Computed values

The (10-17) surface of YBO3 (R-3c) was studied in r2SCAN meta-GGA (remark: perhaps lowered by a distortion), where its surface energy per unit area equals 1.03 J m⁻².
Gd<sub>3</sub>YO<sub>6</sub> (Ia-3) was studied in r2SCAN meta-GGA, where its average volume per atom equals 15.6 A^3/atom.
The (115) surface of Ti2AlSi3 (Amm2) was studied in r2SCAN meta-GGA, where its surface energy per unit area equals 1.79 J m⁻².
Within r2SCAN meta-GGA, Fe<sub>5</sub>Ga (C2/m) is found to have a rigidity modulus of 84 GPa and an elastic modulus (E) of 214 GPa.
Within PBEsol+DMFT at 600 K with a fixed double counting, MnPtAl (P6<sub>3</sub>/mmc) is found to have a proportion of states on the magnetic ions at the poorer edge of the DMFT band gap, defined as 0 if the gap is absent or set by a broad band of 0.00 % and a mean persistent Mn moment (DMFT) of 3.64 μB.
clinopyroxene NaGe<sub>2</sub>VO<sub>6</sub> was studied in the RPA on the spins' coupling (on r2SCAN+U's orbitals) (remark: too small to rank the orders), where its E<sub>AFM</sub> − E<sub>FM</sub> (RPA) equals -5 meV per magnetic atom.
Within the RPA on the bulk modulus (on r2SCAN's orbitals), Y4AsS3 (R-3m) is found to have a random phase approximation (RPA) bulk modulus B of 96.9 GPa.
Ti<sub>3</sub>Sn<sub>7</sub>O<sub>20</sub> (Cmmm) was studied in HSE06 hybrid DFT, where its computed E<sub>g</sub> (direct) equals 3.75 eV, its crystallographic density D<sub>x</sub> equals 6.23 g/cm³ and its energy relative to competing phases equals 35 meV per atom.
Within r2SCAN+rVV10, P2-NaCoO<sub>2</sub> (P6<sub>3</sub>/mmc) is found to have a rigidity modulus of 98 GPa and an elastic modulus (E) of 246 GPa.
Within r2SCAN meta-GGA, Ni<sub>8</sub>GeSi<sub>7</sub> (P-1) is found to have a net magnetic moment μ of 0.00 μB/atom.
Within G₀W₀@r2SCAN (with r2SCAN's spin-orbit coupling added), Ag<sub>2</sub>HgGeSe<sub>2</sub>S<sub>2</sub> (C2) is found to have a computed spin-orbit-corrected G0W0 minimum direct gap of 1.05 eV and a computed G0W0+SOC direct–fundamental gap difference of 0.00 eV.
Within r2SCAN+rVV10, the (10-17) surface plane of Mg<sub>2</sub>BiN (R-3m) is found to have a surface energy per unit area of 0.81 J m⁻².
Within r2SCAN+DMFT at 600 K with a fixed double counting, Ti<sub>5</sub>TaCo<sub>4</sub> (P4/mmm) is found to have a proportion of states on the magnetic ions at the poorer edge of the DMFT band gap, defined as 0 if the gap is absent or set by a broad band of 0.00 % and a mean persistent Co moment (DMFT) of 0.38 μB.
CdAl<sub>4</sub>As<sub>4</sub>S (I-4) was studied in r2SCAN meta-GGA, where its computed energy band gap equals 2.06 eV.
Within r2SCAN+U+rVV10, WO(PO<sub>4</sub>) (P2<sub>1</sub>) is found to have a maximum local magnetic moment of 0.41 μB, a saturation magnetization of 0.12 T and a lowest energy among non-FM spin configurations, referenced to FM of 1 meV per magnetic atom.
Within r2SCAN+rVV10, KZnAs (P63/mmc) is found to have a crystallographic density D<sub>x</sub> of 3.86 g/cm³, an energy relative to competing phases of -100 meV per atom and an atomisation energy per atom of 2.48 eV/atom.